Task: estimate the r2SCAN+rVV10 result for an inhibitor layer of 1-hexene (bound by BuCHCH2 → C6H11* + ½ H2) on bare Cu(111) slab (1.48 nm² cell, 0.7 molecules per nm²).
Answer: mean interatomic distance of the C-Cu bonds to the surface 2.11 angstrom, average Bader charge on each molecule's largest adsorbed fragment -0.26 e and change in the cell's dipole moment from the uninhibited surface (positive if its positive end points outward) 0.50 e Å